Computed values

formula & space group & case & method & result \\
\hline
Ta$_{3}$W$_{3}$Mo$_{2}$ & Amm2 & vanadium replacing Ta (next to 2 Mo, 2 Ta and 4 W), 1/12 substitution & PET-MAD-S 1.6 (machine-learned potential) & substitutional energy -0.06 eV \\
ilmenite-type zinc metagermanate & - & Ag replacing Ge, 1/8 substitution & MVS & net spin magnetic moment per cell 0.998 μ_B; maximum site-projected spin moment 0.360 μ_B \\